compound	system	method	remark	E_B(Sn 3d5/2) (adsorbate-free surface E_vac = 0, calibrated to one experimental line) [eV]
AlN(10-10) with one NH2 on each surface Al atom and one H on each surface N atom	Sn atom (in C6H18N3Sn; bonded to 3 N, and to 2 N of the surface) of the adsorbed product of the step N-H* + Sn(NMe2)4 → N-Sn(NMe2)3* + HNMe2, adsorbed at an areal density of 1.08/nm²	r2SCAN ΔSCF on r2SCAN+rVV10 geometries	its lab check passed, but had no case like this; its calibration, in a metal, may not carry over; the product may have lower forms	489.79
hydroxylated α-cristobalite SiO2(101) (single silanols, 4.9 OH/nm²)	Sn atom (in C8H21N2Sn; bonded to 2 N and C, and to O of the surface) of the adsorbed product of the step O-H* + Sn(tBu)(NMe2)3 → O-Sn(tBu)(NMe2)2* + HNMe2, adsorbed at an areal density of 0.61/nm²	r2SCAN ΔSCF on r2SCAN+rVV10 geometries	its lab check passed, but had no case like this; its calibration, in a metal, may not carry over; the product may have lower forms	492.47